Calculated properties

crystal; space group; system; theory; remark; calculated band gap [eV]
Ta3Co2Mo4; P-3m1; on the lattice of Ta3W2Mo4; HSE06; -; 0.00
Ba2FeZnN; P4/mmm, tetragonal; -; rev-vdW-DF2; "not the ground state; doubtful"; 0.00